First-principles data

Q: What does GGA-PBE give for C2Si3 [No. 160]?
A: The average DOS within approximately ±0.2 eV of the Fermi level is 0.237 states/eV per atom.

Q: What does GGA-PBE give for CoCuAl2 [Cmme] (+3% biaxial strain in the (001) plane, other dimensions held)?
A: The average DOS within approximately ±0.2 eV of the Fermi level is 0.138 states/eV per atom.

Q: What does SevenNet-0+D3(BJ) (machine-learned potential) give for CuGaS2 [Pmm2]?
A: The relative energy E_rel (reference: I-42d ordering) is 1.683 meV/atom.

Task: estimate the rVV10 result for Bi2PbSi [No. 160].
Answer: computed band gap 0.00 eV

Task: estimate the r²SCAN result for La2PbSnO6 [P4/mmm].
Answer: V/N 15.3 Å³ per atom

Q: What does GLLB-SC give for ordered MoS1.5Te0.5 [No. 156] (-4.5% biaxial strain in the (0001) plane, other dimensions held)?
A: The computed minimum direct band gap is 1.209 eV.

Task: estimate the GGA-PBE result for a 2D slab of AlGe2S5Sb (+0.8% biaxial strain in its plane) (remark: doubtful).
Answer: ionization energy 4.95 eV

Q: What does GGA-PBEsol give for BiNbO6Sr2 [No. 123]?
A: The V/N is 15.0 Å³ per atom.

Q: What does GGA-PBEsol give for MgCdS2 [R-3m]?
A: The mass density is 4.476 g/cc, the average nearest-neighbor distance ⟨d_NN⟩ is 2.631 Å, the a is 3.751 Å, the lattice parameter c is 18.34 Å and the ⟨d_NN⟩ (Mg site, 6-fold coordination) is 2.610 Å.

Q: What does GGA-PBEsol give for Se4TaW [No. 59] (+2% uniaxial strain along [001], other dimensions held)?
A: The computed band gap is 0.00 eV.

Q: What does GGA-PBE give for a 2D slab of Br2CoCrS2 (+1% biaxial strain in its plane)?
A: The E_vac − E_F is 5.78 eV.

Task: estimate the HSEsol result for AlB2N3 [No. 12].
Answer: computed minimum direct band gap 4.180 eV